Computed values

Mo(110) under a methylated silica monolayer that faces it with 2 metal-bound oxygens and 2 hydroxyl groups per Si8O12 cell (simplified model of a low-permittivity dielectric) was studied in RPA (remark: not checked against measurements; an idealized interface; sensitive to the k-points), where its energy gained as the hydroxylated monolayer bonds to the metal and releases H2 (positive if favorable) equals 0.598 J/m².